DFT results

[DFT (LDA)] Tl2SCl4IBr [I4mm, no. 107]: mean electron effective mass = 0.33 electron masses
[HLE17] Mg5STe4 [R3m]: mean electron effective mass = 0.32 electron masses
[DFT-r2SCAN] BaTlO6I [P312]: mean electron effective mass = 0.48 electron masses
[DFT-PBEsol] Bi2Ca4SrO2 [Pmm2, no. 25]: mean electron effective mass = 0.15 electron masses
[DFT-PBEsol] Na2InScSeS3 [Pm]: mean electron effective mass = 0.41 electron masses
[DFT-HSE06] NaAg2AlF6 [R-3]: mean electron effective mass = 0.53 electron masses
[MGGAC] CoAg3C6As6 [P-31m] (remark: doubtful): mean electron effective mass = 2.64 electron masses
[r²SCAN+rVV10] Al3GaInSb5 [R3m, no. 160]: mean electron effective mass = 0.07 electron masses
[WC] yttrium niobate [Cmcm, no. 63]: mean electron effective mass = 0.92 electron masses
[MN15-L] RhLiRbCsBr6 [P3m1, no. 156]: mean electron effective mass = 1.06 electron masses
[vdW-DF-cx] Pb5SrSe6 [C2/m, no. 12]: mean electron effective mass = 0.19 electron masses
[DFT-r2SCAN] Ga2LiRbS4 [I-4, no. 82]: mean electron effective mass = 0.37 electron masses
[DFT-PBEsol] Al2Na2Po3Te [Fmm2, no. 42]: mean electron effective mass = 0.25 electron masses
[TASK] Zn5MgS2Se4 [Cm, no. 8]: mean electron effective mass = 0.21 electron masses
[r²SCAN+D3(BJ)] Sn5GeAs6 [Cm, no. 8]: mean electron effective mass = 0.11 electron masses
[MS2] ordered Hg0.5Zn0.5S [P3m1, no. 156]: mean electron effective mass = 0.09 electron masses
[PBEsol+D3] Be4Br6ICl [P1, no. 1]: mean electron effective mass = 0.31 electron masses
[r²SCAN+rVV10] ZnSbI [Cmcm, no. 63]: mean electron effective mass = 0.19 electron masses
[DFT-r2SCAN] POBr [P4/nmm, no. 129]: mean electron effective mass = 0.20 electron masses
[DFT-r2SCAN] CsAgSiF6 [P312]: mean electron effective mass = 0.68 electron masses
[WC] BaMo2O4 [Imma] (remark: doubtful): mean electron effective mass = 0.98 electron masses
[DFT-PBEsol] Al2InP2Sb [Imm2, no. 44] (remark: doubtful: the gap is so narrow that the bands may be inverted): mean electron effective mass = 0.33 electron masses
[MGGAC] Mg2Zn4Se5Te [P3m1]: mean electron effective mass = 0.21 electron masses
[DFT-r2SCAN] RbNaZnS2 [C2/c]: mean electron effective mass = 0.28 electron masses